Simulation summary

Task: estimate the DD-RSH-CAM result for C on the O site (C_{O}) in rutile GeO2 (space group P42/mnm, #136).
Answer: highest stable defect charge state 6 e

Task: estimate the harmonic transition-state theory on rev-vdW-DF2 result for H2O2* dissociation to OOH* + H* on Cl/Mo(110) with 8.9 Cl atoms/nm² (1.12 nm² cell) (remark: this method missed its lab check on clean surfaces' barriers; an adsorbed state may be short-lived; only a state on top of the layer, and a chemisorbed one may have been missed; only an estimate, as no saddle converged; may be too fast, as any rise to the separated fragments isn't counted; a reactant or product has no intact minimum).
Answer: log10 of the forward rate constant in s⁻¹ at 200 °C 3.2, log10 of the forward rate constant in s⁻¹ at 300 °C 4.6 and log10 of the forward rate constant in s⁻¹ at 400 °C 5.5